DFT results

adatom of Cl on free-standing puckered monolayer GeS by HSE06 hybrid DFT (remark: such sites, shapes and spins missed their lab check) -> height of chlorine above the surface atomic plane of the 2D layer (charge state 0) 2.22 Å, atomic charge of Cl by Bader partitioning, total charge 0 -0.57 e, M<sub>tot</sub> (spin only, q = -1) 0.0 μB, d<sub>NN</sub>(Cl–Ge), q = -1 2.29 Å, height of chlorine above the surface atomic plane of the 2D layer (charge state -1) 2.63 Å, atomic charge of Cl by Bader partitioning, total charge -1 -0.66 e